DFT results

formula, case, theory, isotropic ¹⁴N hyperfine coupling a [MHz], axial ¹⁴N hyperfine coupling b (A∥ = a + 2b) [MHz], quadrupole coupling eQVzz/h of ¹⁴N [MHz], net spin on the atom (in its Voronoi cell) [electrons]
beta-Si₃N₄, "silicon-on-nitrogen antisite defect, charge +2, spin 1/2, on the N site with 3 Si at a mean 1.73 Å, about C1 symmetry, nucleus: N with 3 Si at 1.71 to 1.74 Å, 2.97 Å from the atom with the most spin", DD-PBE0 on HSE06 geometries, 12.2, 3.73, -1.80, 0.070